Computed values

Task: estimate the r²SCAN+rVV10 result for wz-Zn<sub>0.67</sub>Mg<sub>0.33</sub>O with a cation-site Ca concentration of 16.7% (stress-free, one Zn<sub>24</sub>Mg<sub>16</sub>Ca<sub>8</sub>O<sub>48</sub> SQS, homogeneous ferroelectric reversal along the path through the layered-hexagonal nonpolar reference).
Answer: mean anion shift relative to the cation sublattice 1.079 Å and mean effective charge of an anion over its switching displacement -2.03 e